First-principles data

Formula; Symmetry; System; Theory; Remark; Result
(100) face of β-ZrF4; -; reaction Zr(PEt3)* + 4 F* → Zr vacancy + ZrF4(PEt3)(g) at a top Zr atom (originally bonded to 6 F), surface area of 1.54 nm² per cell; RPBE//r2SCAN+rVV10; not checked against measurements; energy required for desorption of the etch product 0.43 eV
cyclo[CH(SiH2)CHCHCHCH](ads) → cyclo[CH(SiH)CHCHCHCH](ads) + H(ads) on Si-terminated HfSi(210) (axis convention b < c < a); -; -; RPBE//rev-vdW-DF2; not checked against measurements; ΔE_rxn (species adsorbed separately) -0.26 eV
Ar at the coincidence interface of Mo(001) with TiN(001); -; one solute atom per 0.79 nm², matched at 8:9 surface cells, rotated by 45°, TiN strained by -0.7% and -0.7%; DFT (r2SCAN); "not checked against measurements; an idealized interface, with no sites tried inside the TiN; a lower, rearranged form isn't counted"; free-surface segregation energy of a solute from a substitutional site in bulk Mo to the Mo fracture surface (negative if bound) -8.82 eV
Ni at the coincidence interface of Ru(0001) with N-terminated TiN(111); -; one solute atom per 1.01 nm², matched at 16:13 surface cells, rotated by 13.9°, TiN strained by 0.3% and 0.3%; DFT (r2SCAN); "this method missed its lab check; an idealized interface, with no sites tried inside the TiN"; "solute-induced change in the work of separation per solute atom in the Rice-Wang model, solute on the Ru side after fracture (negative = embrittling) 0.11 eV; areal change in interface separation energy caused by the solute, solute left on the Ru surface 0.02 J/m²"
amorphous oxide of Ga and Zn in the atomic ratio 5:1; -; "Zn atom (bonded to 4 O and 1 H; to 6 O without the defect; 2.23 Å from the defect) at an O vacancy holding one H (charge -1; as H on metal; the missing O was bonded to 3 Ga and 1 Zn; nearest metals Ga at 1.6 Å, Ga at 1.7 Å, Ga at 2.3 Å, Zn at 2.6 Å and Ga at 3.4 Å)"; DFT (r2SCAN); "such values missed their lab check; a learned potential made the glass; metals trap two of the electrons"; "⁶⁷Zn quadrupolar coupling constant C_Q 20.5 MHz; ηQ 0.22"
hydroxylated β-Ga2O3(010) with 5.8 terminal and 5.8 bridging OH/nm²; -; "reaction O-SnMe3* + H2O → O-SnMe2(OH)* + CH4 (co-reactant's ligand exchange; following O-H* + SnMe4 → O-SnMe3* + CH4; the grafted Sn is bonded to one O of the surface), A = 1.37 nm² per surface cell"; r2SCAN+rVV10; -; "transition-state Bader charge of the reacting Sn atom 1.87 e; transition-state Bader charge of the reacting C atom -0.47 e; transition-state Bader charge of the reacting O atom -1.25 e; transition-state Bader charge of the reacting H atom 0.39 e"
Cu(110) (clean); -; "band of the rock of CH3 bonded to Si (mixed with the antisymmetric Si-C stretch of CH3 bonded to Si; the lower in wavenumber of 2 such; 4 modes per cell) at the reacting site after the step SiMe3(NMe2) → SiMe3* + NMe2*, in-plane cell area of 1.1 nm²"; rev-vdW-DF2; "such values missed their lab check in r2SCAN+rVV10; the product may have lower forms"; intensity-weighted mean harmonic frequency 690 1/cm
diffusion of carbon along the Σ3 (112)[1-10] symmetrical tilt grain boundary in face-centered cubic rhodium; -; -; DFT (r2SCAN); this method missed its lab check; segregation energy relative to the most stable site in bulk Rh (negative = favourable) -0.46 eV
Si diffusion along the Cu(111)/Ru(0001) coincidence interface; -; 13:12 surface unit cells, twist angle 16.1°, in-plane strain in Ru of -2.7% and -2.7%; DFT (PBEsol); "the same calculation in r2SCAN missed its lab check; an idealized interface"; "[-101] diffusion activation energy, migration plus any defect formation 1.56 eV; [1-21] diffusion activation energy, migration plus any defect formation 1.56 eV; activation energy in the easiest direction minus the bulk value -0.30 eV; Ea,gb(min) − Ea,bulk + ΔE_seg -0.79 eV"
adsorbate-free RuO2(110); -; reaction NH3 → NH2* + H* (dissociative adsorption), A = 1.18 nm² per surface cell; r2SCAN+rVV10; r2SCAN+rVV10's magnetism here may be an artefact; "transition-state Bader charge of the reacting Ru atom 1.81 e; transition-state Bader charge of the reacting O atom -1.04 e; transition-state Bader charge of the reacting N atom -1.11 e; transition-state Bader charge of the reacting H atom 0.59 e"
monoclinic ZrO2; P21/c; W on Zr's site; DFT (r2SCAN); this charge state isn't settled; "net atomic charge of W from Bader analysis, defect charge state -3 1.42 e; net atomic charge of W from Bader analysis, defect charge state -4 1.17 e"
wurtzite ZnO:Zr with 4.17% cation-site substitution and 4.17% of cation sites vacant for charge compensation; -; stress-free, Zn44Zr2O48 SQS supercell, one configuration; r2SCAN+rVV10; this method missed its lab check; "ion-clamped dielectric constant perpendicular to c 4.27; extraordinary component of the high-frequency dielectric tensor, E ∥ c 4.34"